With rev-vdW-DF2, we obtain for subsurface interstitial F under the Ni/Si-terminated NiSi(111) surface (axes b < a < c, the most weakly bound atom of an adsorbed layer of 5.2 F atoms/nm² (4 per cell), with the others left on the surface, most stable site 2.15 to 4.3 Å deep) a lowest of the three F normal-mode frequencies in a rigid host of 162 cm^-1, a F vib. freq. (fixed host, 2nd highest of 3 modes) of 263 cm^-1 and a wavenumber ν̃ of the highest of three localised fluorine vibrations in a static lattice of 493 cm^-1.

Calculations on fluorine interstitial in the subsurface region of CoSi2(111) (Si-terminated) (weakest-bound of 5 F_ads per cell (10.1 nm⁻²) taken to its lowest-energy F_sub site ≤ 2.58 Å deep, the rest remaining F_ads) with rev-vdW-DF2 (remark: a whole plane shifted sideways, so it may depend on the slab's size; metastable, as a structure with a displaced host atom lies lower) yield a lowest of the three F normal-mode frequencies in a rigid host of 177 cm^-1, a F vib. freq. (fixed host, 2nd highest of 3 modes) of 307 cm^-1 and a wavenumber ν̃ of the highest of three localised fluorine vibrations in a static lattice of 466 cm^-1.

Calculations on interstitial F in the Cu(111) subsurface (F coverage of 2.0 atoms/nm², most favorable site at most 2.15 Å beneath the surface) with rev-vdW-DF2 yield a lowest of the three F normal-mode frequencies in a rigid host of 266 cm^-1, a F vib. freq. (fixed host, 2nd highest of 3 modes) of 273 cm^-1 and a wavenumber ν̃ of the highest of three localised fluorine vibrations in a static lattice of 319 cm^-1.

Calculations on an interstitial F atom beneath the C54-TiSi2(111) surface with Si termination (axes a < b < c, the most weakly bound atom of an adsorbed layer of 4.4 F atoms/nm² (3 per cell), with the others left on the surface, most stable site up to 2.15 Å deep) with rev-vdW-DF2 (remark: the clean surface is partly reconstructed) yield a lowest of the three F normal-mode frequencies in a rigid host of 207 cm^-1, a F vib. freq. (fixed host, 2nd highest of 3 modes) of 346 cm^-1 and a wavenumber ν̃ of the highest of three localised fluorine vibrations in a static lattice of 446 cm^-1.

Calculations on subsurface interstitial F under the Al/Ir-terminated IrAl(110) surface (2.0 F atoms/nm², most stable site up to 2.15 Å deep) with rev-vdW-DF2 (remark: a whole plane shifted sideways, so it may depend on the slab's size) yield a lowest of the three F normal-mode frequencies in a rigid host of 291 cm^-1, a F vib. freq. (fixed host, 2nd highest of 3 modes) of 323 cm^-1 and a wavenumber ν̃ of the highest of three localised fluorine vibrations in a static lattice of 363 cm^-1.

Calculations on an excess fluorine atom in a-WSi2 (single supercell, highest TS on the easiest percolation path, d(Si) = 1.69, 2.31, 2.60 Å) with r2SCAN (remark: a learned potential made the glass; no mode is imaginary here, as the unstable one also moves the host) yield a lowest of the three normal-mode frequencies of fluorine in a rigid host of 114 cm^-1, an intermediate of the three vibrational eigenfrequencies of the F atom in a static host of 194 cm^-1 and a wavenumber of the highest of three localised fluorine modes in a rigid host of 464 cm^-1.